First-principles data

crystal; method; remark; segregation energy from its most stable site in bulk Ru (negative if bound) [eV]
O migration along the hcp Ru (11-21)[1-100] symmetric tilt GB; RPBE; the same calculation in r2SCAN missed its lab check; -0.57